Simulation summary

[EV93] ordered In0.5Ga0.5P0.25Sb0.75 [P3m1, No. 156], (11-20) surface plane, t_film = 6.5 Å: ionization energy = 4.7 eV
[DFT (LDA)] CaIrY, (110) thin film, film thickness ~7 Å: ionization energy = 3.4 eV